an O vacancy near the interface of HfO2 on Ga-terminated GaAs(001), 5.7 Å into the amorphous HfO2 from interface 2, the lower cation-terminated (001) face of GaAs against HfO2, at a site bonded to 3 Hf; DFT-HSE06 (remark: one site in one model; one charge is only metastable; includes a wider rearrangement of the stack; the defect moves or rebonds away from this site; not converged with the cell's size; a lower structure may be missing; this method missed its lab check); thermodynamic charge-state transition energy (+2/+1) from the valence band top of GaAs: 2.33 eV; trap depth below the GaAs conduction band edge, +2/+1 transition: -1.08 eV; defect level (+2/+1) above E$_{V}$ of a-HfO$_{2}$: 4.49 eV; CTL (+2/+1) depth below the a-HfO$_{2}$ CBM: 1.06 eV
missing arsenic atom near the interface of Al$_{0.25}$Ga$_{0.75}$As coherently grown on GaAs(001), 7.8 Å deep in Al$_{0.25}$Ga$_{0.75}$As from interface 2, site coordinated by 1 Al and 3 Ga; TASK (remark: one site in one model; not converged with the cell's size; the same calculation in HSE06 missed its lab check); thermodynamic charge-state transition energy (-1/-3) from the valence band top of GaAs: 1.05 eV
O vacancy in the interfacial region between Al$_{2}$O$_{3}$ and the Ga-terminated GaAs(001) substrate, 0.1 Å into the amorphous Al2O3 from interface 1, the upper cation-terminated (001) face of GaAs against Al2O3; TASK (remark: one site in one model; one charge is only metastable; includes a wider rearrangement of the stack; the same calculation in HSE06 missed its lab check); thermodynamic charge-state transition energy (0/-1) from the valence band top of GaAs: 1.86 eV; thermodynamic charge-state transition energy (0/-2) from the valence band top of GaAs: 1.69 eV